DFT results

According to G0W0 with spin-orbit coupling, K4AgAsSe (R3m, #160) has a computed band gap of 1.71 eV.